Formula	Symmetry	Case	Method	Remark	Result
SrCaMo2O8	No. 2	superlattice, 2/2 stacking	MS-PBEl	doubtful: it includes the strain energy of another functional's geometry	formation energy per atom -2.5 eV per atom
Lu2SbBi	No. 166	-	PET-MAD-S 1.6 (machine-learned potential)	-	formation energy per atom -1.0 eV per atom
NbCo2	No. 227	-	PBEsol+DMFT	-	largest screened d-shell local moment in the paramagnetic phase 0.246 Bohr magnetons; instantaneous d-shell moment (maximum over sites) 1.751 Bohr magnetons; quasiparticle mass enhancement 1/Z 1.386
NaLiPbGeBr3Cl3	No. 146	superlattice, 1/1 stacking	PBEsol+D3	-	electron effective mass 0.90 mₑ
YNi2Ge2	No. 129	-	r2SCAN	-	DOS within ~0.4 eV of EF 0.519 states/eV per atom
SrLaRh	Cmcm	-	r2SCAN	-	density 5.534 g/cm^3; average distance from each atom to its closest neighbor 3.026 Å; a-axis length 3.961 Å; cell parameter along the b axis 23.83 Å; lattice parameter c 4.190 Å; Rh–neighbour distance averaged over the 2 closest atoms 2.910 Å
HfTiNb4	No. 38	superlattice, 1/1 stacking	HISS	-	DOS within ~0.4 eV of EF 1.042 states/eV per atom
Mn2SSe2	-	sheet, bilayer, parallel stacking, Se over Se	r2SCAN	-	work function φ 5.7 eV
3R β-CuCNS	-	-	RPA@r2SCAN	-	formation energy per atom 0.1 eV per atom
LaTaFeSn2	No. 67	superlattice, 1/1 stacking	WC	-	DOS within ~0.4 eV of EF 0.710 states/eV per atom; near-EF spin polarization -7.56 %; max. atomic spin moment ms 2.695 Bohr magnetons
BiSbNb2O8	Cm	1 + 1 superlattice	LDA	-	volume per atom 13 Å³/atom
Mg2Ga2S5	-	sheet, two layers, parallel, S over a deeper S	r2SCAN+D3(BJ)	-	conduction band minimum below the vacuum level 3.9 eV
TaTiCo6	No. 107	superlattice, 1/1 stacking	LDA	doubtful: it includes the strain energy of another functional's geometry	formation energy per atom -0.3 eV per atom
Pd2Pt2NiCu3	No. 123	superlattice, 2/2 stacking	SevenNet-0 (machine-learned potential)	-	GH 52.77 GPa; polycrystalline Young's modulus (Hill) 144.9 GPa; elastic constant C11 231.9 GPa; elastic constant C12 170.4 GPa; elastic constant C13 168.5 GPa; elastic constant C33 231.3 GPa
Co3Ga	No. 139	-	PBEsol+SOC	-	DOS within ~0.4 eV of EF 1.340 states/eV per atom; max. atomic spin moment ms 1.499 Bohr magnetons; maximum absolute local orbital moment 0.070 Bohr magnetons
Zn4S2TeSe	P2221	2 + 2 superlattice	HSE06	-	density 4.850 g/cm^3; average distance from each atom to its closest neighbor 2.412 Å; a-axis length 5.675 Å; cell parameter along the b axis 11.31 Å; lattice parameter c 5.680 Å; Se–neighbour distance averaged over the 4 closest atoms 2.489 Å